We ran PET-MAD-S 1.6 (machine-learned potential) on a neutral F interstitial in Si9C [I-4] (Si-rich limit, 30-atom supercell) and found that its E_form is -2.27 eV.

When a neutral F-site vacancy in Rb2TcF6 [P-3m1] (27-atom supercell, referenced to the pure elements) is calculated with N12 (remark: doubtful: it includes the strain energy of another functional's geometry), the E_form is 4.47 eV.

When a neutral Cs-site vacancy in CsZn2BO3Cl2 [R32] (36-atom supercell, referenced to the pure elements) is calculated with PBEsol, the E_form is 5.30 eV.

When a neutral S-site vacancy (next to 3 W) in TaWS2Se2 [R3m] (24-atom supercell, referenced to the pure elements) is calculated with rVV10, the E_form is 3.69 eV.

We ran PBEsol on a neutral Cu vacancy in Hf2Cu2Ga [P4/mbm] (30-atom cell, from the pure elements) and found that its E_form is 1.24 eV.

When a neutral Co vacancy in Mo2CoNi [P4/mmm] (32-atom cell, from the pure elements) is calculated with PET-OMat-S (machine-learned potential), the E_form is 2.06 eV.

When a neutral H interstitial in Rh3Bi2S2 [I2_13] (28-atom supercell, referenced to the pure elements) is calculated with PET-OMat-S (machine-learned potential) (remark: doubtful), the E_form is 0.50 eV.

We ran r2SCAN+D3(BJ)-ATM on a neutral Al-site vacancy (next to 1 P and 3 Sb) in Al5PSb4 [I-4] (40-atom supercell, referenced to the pure elements) (remark: doubtful) and found that its E_form is 3.36 eV.

We ran WC on a neutral Mg interstitial in Mg2VIn3S8 [R-3m] (28-atom cell, from the pure elements) (remark: doubtful: it includes the strain energy of another functional's geometry) and found that its E_form is -1.36 eV.

We ran r2SCAN on a neutral Sr vacancy in SrCeN2 [R-3m] (28-atom cell, from the pure elements) and found that its E_form is 4.89 eV.

When a neutral Ru vacancy in RuRh2 [I4/mmm] (27-atom cell, Ru-rich) is calculated with optB86b-vdW (remark: doubtful: it includes the strain energy of another functional's geometry), the E_form is 2.38 eV.

When a neutral Al-site vacancy (10-fold site) in Ba3Al5 [P6_3/mmc] (Al-rich limit, 32-atom supercell) is calculated with MACE-MPA-0 (machine-learned potential), the E_form is 1.43 eV.

When a neutral Ru-site vacancy in V6RuPd [Pm-3] (32-atom supercell, referenced to the pure elements) is calculated with MS-PBEl (remark: doubtful: it includes the strain energy of another functional's geometry), the E_form is 4.63 eV.

When a neutral Ca self-interstitial in CaPt3P [I4mm] (25-atom supercell, referenced to the pure elements) is calculated with r2SCAN+SOC (remark: doubtful: it includes the strain energy of another functional's geometry), the E_form is 2.53 eV.

When a neutral Mn-on-Pd antisite (site 1 of 4) in Sc2MnPd9 [P4/mmm] (24-atom supercell, referenced to the pure elements) is calculated with PBEsol, the E_form is 0.33 eV.

When a neutral Y self-interstitial in Y4SbAsSe2 [P2/m] (32-atom supercell, referenced to the pure elements) is calculated with PET-MAD-S 1.6 (machine-learned potential), the E_form is 4.52 eV.

We ran SevenNet-l3i5 (machine-learned potential) on a neutral Ba-on-Nb antisite in Ba3Nb4O12 [Im-3m] (38-atom supercell, referenced to the pure elements) and found that its E_form is -0.09 eV.

When a neutral Y-on-La antisite (site 1 of 2) in La2Y2Sc2O9 [Cm] (30-atom supercell, referenced to the pure elements) is calculated with PBEsol, the E_form is -0.43 eV.

We ran PET-OMAD-S (machine-learned potential) on a neutral Pt vacancy (next to 4 Al, 4 Pd and 4 Ti) in Ti2MnPt2PdAl2 [P-4m2] (32-atom cell, from the pure elements) and found that its E_form is 2.46 eV.

When a neutral Ge-on-Ru antisite in Ca2RuNiGe2 [P-4m2] (24-atom supercell, referenced to the pure elements) is calculated with BLYP (remark: doubtful: it includes the strain energy of another functional's geometry), the E_form is 1.09 eV.

When a neutral Sn-on-Cu antisite in a sheet of Cu2SnBr6 (36-atom cell, from the pure elements) is calculated with r2SCAN, the E_form is -0.28 eV.

When a neutral Fe vacancy in Ba3SrFe2O9 [P-3m1] (45-atom cell, from the pure elements) is calculated with r2SCAN+rVV10 (remark: not the ground state), the E_form is 9.45 eV.

We ran PBEsol on a neutral Sn vacancy in CdSnBi2 [I-42d] (32-atom cell, from the pure elements) and found that its E_form is 1.15 eV.

When a neutral Co-site vacancy (next to 11 Co and 1 Pt) in Co8Pt [I4/mmm] (Pt-rich limit, 27-atom supercell) is calculated with r2SCAN+rVV10 (remark: doubtful: it includes the strain energy of another functional's geometry), the E_form is 1.82 eV.